Simulation summary

Crystal & Space group & System & Method & Result \\
\hline
ScCs₃F₆ & P2₁/c & no spin & r2SCAN+rVV10 & ΔE_f -3.6 eV/atom \\
VIn₃O₆ & R3̄ & - & HSE06 & calculated smallest valence-to-conduction band separation at the same k-point 1.76 eV; density 6.62 g/cm³; energy above the lowest-energy combination of other phases 27 meV atom⁻¹ \\
NbAs2 & C2/m & (10-1) surface & r²SCAN & surface energy γ 1.1 J m-2 \\
CuNaS₂ & Cccm & - & r²SCAN & ΔE_f -0.6 eV/atom \\
OsLaSi₂ & P2₁/m & - & r2SCAN, quasi-harmonic to first order & mean linear thermal expansion coefficient at 300 K from r2SCAN 7.5 ppm/°C; mean linear CTE (300–1000 K, r2SCAN) 8.1 ppm/°C; average Grüneisen parameter at 300 K (r2SCAN) 1.48; thermal pressure coefficient αK_T at 300 K calculated with r²SCAN 2.87 MPa/K \\
OsGe2 & C2/m & - & G0W0@HSE06 with spin-orbit coupling & E_inv (G0W0, negative for inverted bands) 1.07 eV; energy margin of the topological classification (G0W0) 1.07 eV \\
Al₆Ca₄O₁₂Te & I4̄3m & - & diffusion Monte Carlo on cohesion (with LDA's fixed nodes) & DMC cohesive energy 6.041 eV/atom \\
MoVCrO₇ & P1̄ & - & HSE06 & calculated band gap 3.9 eV \\